Q: What does LDA give for NiSn₂(010) surface (space group Pnma, orthorhombic) (8.0 Å thick layer)?
A: The E_vac − EF is 4.62 eV.

Task: estimate the optB86b-vdW result for a thin (101̄0)-oriented layer of Ge₃La₂Mg₆ (~7 Å thick, indexed on the ordered crystal's axes, outermost Ge replaced by Si).
Answer: E_vac − EF 3.86 eV

Q: What does LDA give for the (110) surface of Ga7Al3 (space group C2/m) (15.3 Å film)?
A: The E_vac − EF is 4.41 eV.

Q: What does PBEsol+D3(BJ) give for BiCsSn(101̄0) surface (space group P6₃mc, hexagonal) (7.9 Å thick layer)?
A: The E_vac − EF is 3.18 eV.

Q: What does MS1 give for a sheet of UNI (space group P4/nmm) (1 layer) (remark: doubtful)?
A: The E_vac − EF is 4.40 eV.

Q: What does WC give for AsBiLaNi₂(100) surface (space group P4/nmm, tetragonal) (8.8 Å thick layer) (remark: doubtful: the cells may differ in a second way, such as a distortion that only some of them made, so their differences needn't come from the stated change)?
A: The E_vac − EF is 3.97 eV.

Task: estimate the r2SCAN result for Ag₃In₈Zn(111) surface (space group Pm3̄m, cubic) (3.8 Å thick layer).
Answer: E_vac − EF 4.12 eV

Task: estimate the LDA result for GeIn₂N₄Zn(100) surface (space group I4̄2m, tetragonal) (7.1 Å thick layer).
Answer: E_vac − EF 6.05 eV

Task: estimate the PBEsol result for the (110) surface of HfZr2Zn3 (space group P4/mmm) (9.3 Å film).
Answer: E_vac − EF 4.21 eV

Q: What does PBEsol+SOC give for LiO₂Pr(010) surface (space group P2₁/c, monoclinic) (6.0 Å thick layer)?
A: The E_vac − EF is 1.97 eV.

Q: What does HSE06 give for a thin (110)-oriented layer of Ru₃Sc₄Si (~9 Å thick, indexed on the ordered crystal's axes, outermost Ru replaced by Ni)?
A: The E_vac − EF is 3.88 eV.

Q: What does HISS+SOC give for HfSi₂Ta₃(110) surface (space group Fmm2, orthorhombic) (8.8 Å thick layer)?
A: The E_vac − EF is 3.97 eV.

Task: estimate the PBEsol result for Ga₂Ni₈Sb(001) surface (space group C2/m, monoclinic) (5.5 Å thick layer).
Answer: E_vac − EF 4.70 eV

Task: estimate the HSE06 result for a thin (112̄0)-oriented layer of C₄VWZr₂ (ca. 8 Å thick, outermost zirconium exchanged for hafnium).
Answer: E_vac − EF 3.67 eV

Task: estimate the PBEsol result for a thin (112̄0)-oriented layer of CuRu (ca. 8 Å thick, outermost ruthenium exchanged for iridium).
Answer: E_vac − EF 4.82 eV

Q: What does r2SCAN give for a (110) film of TiV2Mo (about 9 Å thick)?
A: The E_vac − EF is 4.59 eV.

Q: What does LDA give for Pd₃RhSc₄(110) surface (space group P4/mmm, tetragonal) (11.3 Å thick layer)?
A: The E_vac − EF is 3.43 eV.

Q: What does r2SCAN give for GeHfMo(100) surface (space group Pnma, orthorhombic) (13.9 Å thick layer)?
A: The E_vac − EF is 3.23 eV.

Q: What does BEEF-vdW give for Cu₂Ge₂U(100) surface (space group I4/mmm, tetragonal) (4.0 Å thick layer)?
A: The E_vac − EF is 4.45 eV.

Q: What does LDA give for PtPu₂(001) surface (space group Pnma, orthorhombic) (9.2 Å thick layer)?
A: The E_vac − EF is 3.28 eV.

Task: estimate the HISS result for Au₄GaSb₂Sn(100) surface (space group I4/mmm, tetragonal) (5.6 Å thick layer).
Answer: E_vac − EF 4.55 eV

Q: What does r2SCAN give for HfN₅VZr₃(110) surface (space group I4mm, tetragonal) (9.0 Å thick layer) (remark: not the ground state)?
A: The E_vac − EF is 1.99 eV.

Task: estimate the optB88-vdW result for the (110) surface of Mg8La (space group I4/mmm) (6.8 Å film).
Answer: E_vac − EF 3.48 eV

Task: estimate the HSE12s result for Al₃CuRu₂(100) surface (space group P4/nmm, tetragonal) (4.2 Å thick layer).
Answer: E_vac − EF 4.53 eV